Calculated properties

formula	space group	system	functional	remark	result
Sr4Cr3O10	I4/mmm	biaxial ε∥ = -0.8%, (001) plane	CHGNet 0.3.0 (machine-learned potential)	not the ground state	energy relative to the unstrained cell 0.491 meV/atom; mean in-plane stress, positive in tension -0.576 GPa
La3TiAl2O9	P-3m1	biaxial ε∥ = +3%, (11-20) plane	r2SCAN	doubtful	energy relative to the unstrained cell 9.252 meV/atom
PbTi3O7	P21/m	-3% [100] uniaxial strain	GFN1-xTB (tight binding)	-	energy relative to the unstrained cell 5.099 meV/atom; uniaxial stress, positive in tension -5.134 GPa
BaIrGeO6	P312	biaxial ε∥ = +2%, (0001) plane	PBEsol	doubtful	energy relative to the unstrained cell 8.634 meV/atom; mean in-plane stress, positive in tension 4.955 GPa
Ca2AsI	P3m1	+1.12% shear, axes [0001] and [1-100]	r2SCAN	-	energy relative to the unstrained cell -0.004 meV/atom; shear stress -0.006 GPa
FeRu3Al12	Amm2	biaxial ε∥ = -0.75%, (001) plane	r2SCAN	-	energy relative to the unstrained cell 1.499 meV/atom; mean in-plane stress, positive in tension -1.872 GPa
Sc2Ga3	Immm	+1.5% biaxial strain in the (100) plane, other dimensions held	PET-OMAD-S (machine-learned potential)	-	energy relative to the unstrained cell 4.430 meV/atom; mean in-plane stress, positive in tension 2.497 GPa
NaYCo4O8	F-43m	(001) biaxial strain, ε∥ = -3%, ε⊥ = 0	PBEsol	-	energy relative to the unstrained cell 24.33 meV/atom; mean in-plane stress, positive in tension -12.86 GPa
A15 V3Al	-	biaxial ε∥ = +1%, (001) plane	SevenNet-l3i5 (machine-learned potential)	-	energy relative to the unstrained cell -10.85 meV/atom; mean in-plane stress, positive in tension -3.784 GPa
ψ-Au3In2	-	biaxial ε∥ = +0.8%, (10-10) plane	MACE-MPA-0 (machine-learned potential)	-	energy relative to the unstrained cell 0.109 meV/atom; mean in-plane stress, positive in tension 0.115 GPa
Ca2AuO2Cl	R-3m	biaxial ε∥ = -1%, (0001) plane	r2SCAN	-	energy relative to the unstrained cell 1.557 meV/atom; mean in-plane stress, positive in tension -1.335 GPa
Mn3Pt5	P2/m	-0.5% biaxial strain in the (001) plane	PET-OMat-S (machine-learned potential)	-	energy relative to the unstrained cell 0.732 meV/atom; mean in-plane stress, positive in tension -1.516 GPa
Pb2Cr3As2O2	I-4m2	-3% biaxial strain in the (001) plane, other dimensions held	PBEsol	doubtful	energy relative to the unstrained cell 22.56 meV/atom
Mn2B	I4/mcm	+3% uniaxial strain along [100], other dimensions held	PET-OMAD-S (machine-learned potential)	-	energy relative to the unstrained cell 11.48 meV/atom; uniaxial stress, positive in tension 13.99 GPa
BaPbTi2O6	Amm2	+2.4% [010] uniaxial strain	r2SCAN	-	energy relative to the unstrained cell 4.215 meV/atom; uniaxial stress, positive in tension 4.641 GPa
UNi5	F-43m	+3% biaxial strain in the (111) plane	LDA+SOC	-	energy relative to the unstrained cell 23.14 meV/atom; mean in-plane stress, positive in tension 9.898 GPa